DFT results

| compound | space group | theory | result |
|---|---|---|---|
| Rh₆SiB₂ | Immm, No. 71 | r2SCAN meta-GGA | first-neighbor distance r(B–B) 1.84 angstrom; distance between the nearest rhodium and boron atoms 2.13 angstrom; distance between the nearest rhodium and silicon atoms 2.36 angstrom |
| GdCs₃O₃ | C2/m, No. 12 | r2SCAN+rVV10 | distance between the nearest gadolinium and oxygen atoms 2.13 angstrom; distance between the nearest cesium and oxygen atoms 2.77 angstrom |
| AlRbAs₂O₇ | P1̄, No. 2 | r2SCAN meta-GGA | distance between the nearest arsenic and oxygen atoms 1.66 angstrom; distance between the nearest aluminum and oxygen atoms 1.89 angstrom; distance between the nearest rubidium and oxygen atoms 2.87 angstrom |
| BiInNi | F4̄3m, No. 216 | r2SCAN meta-GGA | distance between the nearest nickel and bismuth atoms 2.76 angstrom; distance between the nearest nickel and indium atoms 2.76 angstrom |
| AlBiO₃ | P2₁/c, No. 14 | r2SCAN meta-GGA | distance between the nearest aluminum and oxygen atoms 1.80 angstrom; distance between the nearest bismuth and oxygen atoms 2.17 angstrom |
| AgAuNb2S4 | P-3m1 | r2SCAN meta-GGA | distance between the nearest gold and sulfur atoms 2.32 angstrom; distance between the nearest silver and sulfur atoms 2.39 angstrom; distance between the nearest niobium and sulfur atoms 2.47 angstrom |
| RaAm(CO3)2F | R-3m | r2SCAN meta-GGA | distance between the nearest carbon and oxygen atoms 1.28 angstrom; distance between the nearest americium and fluorine atoms 2.34 angstrom; distance between the nearest radium and oxygen atoms 2.91 angstrom |
| CuSe3Br | Pmna | r2SCAN meta-GGA | distance between the nearest copper and selenium atoms 2.36 angstrom; first-neighbor distance r(Se–Se) 2.36 angstrom; distance between the nearest copper and bromine atoms 2.50 angstrom |
| Ca2NiPtO6 | P21/c | r2SCAN+U | distance between the nearest platinum and oxygen atoms 1.96 angstrom; distance between the nearest nickel and oxygen atoms 2.00 angstrom; distance between the nearest calcium and oxygen atoms 2.29 angstrom |
| C₁₄H₁₄B₂CuN₂O₈S₄ | P1̄, No. 2 | r2SCAN+rVV10 | distance between the nearest carbon and sulfur atoms 1.71 angstrom; distance between the nearest copper and sulfur atoms 2.27 angstrom |
| Al₂Ni₄La₂Ca | C2/m, No. 12 | r2SCAN meta-GGA | distance between the nearest nickel and aluminum atoms 2.37 angstrom; distance between the nearest calcium and nickel atoms 2.85 angstrom; distance between the nearest lanthanum and nickel atoms 2.88 angstrom |
| Al₄Pd₃MgSr₂ | P4̄m2, No. 115 | r2SCAN meta-GGA | distance between the nearest palladium and aluminum atoms 2.56 angstrom; distance between the nearest magnesium and aluminum atoms 2.71 angstrom; distance between the nearest strontium and aluminum atoms 3.31 angstrom |